α-Cl₉Cs₃Sb₂ in P321, trigonal, 6 GPa | PBEsol | me*: 0.37 m_e
O₆PbSrTi₂ in P4/mmm, tetragonal, using the SrPbSn₂O₆ cell parameters | PBEsol | computed lowest direct bandgap: 1.644 eV